DFT results

Crystal & Case & Method & Remark & Δ[(φ$_n$,top + φ$_n$,bottom)/2] between polarization states (up − down) [eV] & [E(P↑) − E(P↓)]/A [J/m2] & top-electrode voltage needed to cancel the built-in energy bias between the two polarities, to first order [V] \\
\hline
MFM capacitor at V = 0 (film: Pca21 Hf$_{0.5}$Zr$_{0.5}$O$_2$ (111), both electrodes: Ru (0001)) & 6 cation planes thick, ordered alloy, hcp Ru strained to fit the film, abrupt single-domain model, polarization counted from cubic fluorite, with 1/2 O added and 1/2 H added for each outermost cation at its top interface & r²SCAN+rVV10 & not checked against measurements & 0.10 & -0.55 & 0.75 \\